First-principles data

Compound & Symmetry & Theory & Remark & Result \\
\hline
Re8Ge & I4/mmm & SevenNet-0 (machine-learned potential) & - & C11 317.8 GPa; C12 354.1 GPa; C13 293.4 GPa; C33 323.9 GPa; C44 -9.60 GPa \\
CoFe7 & Fm-3m & r2SCAN meta-GGA & doubtful & C11 53.03 GPa; C12 241.2 GPa; C44 -4.26 GPa \\